At the GGA-PBEsol level, Mo_6/α-cristobalite SiO2(101), Cl coverage 4.9 per nm² (most stable structure located, not reacted with the substrate) (remark: the same calculation in r2SCAN+rVV10 missed its lab check; rests on an intact structure that is metastable against reacting with the surface) shows a binding energy per atom against isolated adatoms (positive if bound) of 3.90 eV, an energy to detach one atom as an isolated adatom of 5.48 eV, an energy per atom relative to the bulk metal of 3.12 eV, a binding energy per atom against free atoms (positive if bound) of 4.00 eV, an energy to split into adsorbed clusters of 4 and 2 atoms of 4.84 eV and an energy to split into adsorbed clusters of 3 and 3 atoms of 7.62 eV.
At the r2SCAN+rVV10 level, Ti_5 on bare Si(100)-p(2×2) with tilted (buckled) dimers (most stable structure located, not reacted with the substrate) (remark: this method missed its lab check; an atom lies within the surface; a larger cell may hold a lower, longer shape; rests on an intact structure that is metastable against reacting with the surface; the flat form isn't level) shows a binding energy per atom against isolated adatoms (positive if bound) of -0.15 eV, an energy per atom relative to the bulk metal of -0.06 eV, a binding energy per atom against free atoms (positive if bound) of 4.94 eV and an energy to split into adsorbed clusters of 3 and 2 atoms of 0.97 eV.
According to r2SCAN+rVV10, a 4-atom Ru cluster on TiN(111), with a full layer of O in the places of the next N, and H on one O in three (most stable structure located, not reacted with the substrate) (remark: this method missed its lab check; rests on an intact structure that is metastable against reacting with the surface; its magnetic state differs between methods; an idealized termination) has a binding energy per atom against isolated adatoms (positive if bound) of 1.58 eV, an energy to detach one atom as an isolated adatom of 2.15 eV, an energy per atom relative to the bulk metal of 3.38 eV, a binding energy per atom against free atoms (positive if bound) of 3.29 eV and an energy to split into adsorbed clusters of 2 and 2 atoms of 3.18 eV.